Computed values

* interstitial F at the Σ7 (321)[-111] symmetric tilt grain boundary in CsCl-type NiAl, 1.09 solute atoms per nm²: DFT (r2SCAN) (remark: not checked against measurements) segregation energy relative to the equivalent site in bulk NiAl (negative if bound), most stable site -1.88 eV